Calculated properties

bare amorphous Al2O3, surface O atom (bonded to 2 Al, and to In of the adsorbate; 0.1 Å above the adsorbate-free surface's top heavy atom) beside reacted InMe3 (split into C2H6In (on O) and CH3 (on Al)), coverage 0.90 per nm²
functional: r2SCAN+rVV10
remark: one small patch, and a learned potential made the glass; other products may be lower
shortest bond length O-Al: 1.76 Å
longest bond length O-Al: 1.81 Å
bond length O-In (to the adsorbate): 2.26 Å